Tetrakis(dimethylamido)hafnium adsorbed on a full inhibitor layer of butanoic acid (bound by nPrCOOH → C4H7O2* + ½ H2; 6.3 per nm²), less one molecule per cell, on bare (0001) face of ruthenium (1.57 nm² of surface per supercell) was studied in r²SCAN+rVV10, where its closest H···H contact between the adsorbed molecule and the inhibitor layer equals 2.25 Å, its z(Hf, precursor) − z(top heavy atom, undisturbed layer) equals 3.8 Å and its net molecular charge in the adsorbed state (Bader partitioning) equals 0.01 e.